Simulation summary

Al₂AsGa₂N₃ (space group Pm) by LDA → average volume per atom 13.1 Å³/atom
hafnium tin sulfide HfSnS₄, freestanding sheet by PBEsol → E_vac − E_VBM 6.50 eV
lithium barium gallium phosphide LiBaGaP₂ (space group I-4m2), -2% uniaxial strain along [001] by GLLB-SC → conduction-band effective mass 0.36 m_e
intermetallic FeCo₂Mn (space group P4mm) by SevenNet-0 (machine-learned potential) → lowest optical phonon frequency at Γ (imaginary shown as negative) 126.2 cm^-1
alpha-germanium(IV) nitride, -0.8% biaxial strain in the (0001) plane by r2SCAN → average volume per atom 12.3 Å³/atom
O₈Si₃Sn (space group C2/m) by HSE06@PBE → calculated smallest direct gap 5.366 eV
intermetallic RbGa₃ (space group I-4m2), +1.2% biaxial strain in the (100) plane by SevenNet-0+D3(BJ) (machine-learned potential) → E_strain 1.012 meV/atom, mean biaxial stress (tension positive) 0.536 GPa
wurtz-stannite CdLi₂S₄Sn, -1.5% biaxial strain in the (010) plane by HSE06@PBE → calculated E_g 3.05 eV; vs experimental value: unstrained CdLi2S4Sn (orthorhombic, Pmn21): band gap 3.26 eV
C₄Si₃Ta (space group Cm), on the lattice of GeSi3C4 by r2SCAN → mean nearest-neighbor separation 1.796 Å, mean distance d_avg of the 2 nearest atoms from the Ta site 2.545 Å
gallium aluminum arsenide Ga₃Al₄As₇ (space group R3m), R3m order with 29% unlike pairs by PBE+D3(BJ) → calculated smallest direct gap 0.751 eV
Mn3CoCu2Al6 (space group P4/mmm), at 10 GPa by PBEsol → magnetization M 0.45 Bohr magnetons per atom
tungsten molybdenum rhenium sulfide W₂MoReS₈ (space group Cm), +2% biaxial strain in the (100) plane, other dimensions held by PBE+D3(BJ) → DOS near E_F (about ±0.4 eV) 0.246 states/eV per atom, E_strain 9.760 meV/atom, mean biaxial stress (tension positive) 4.461 GPa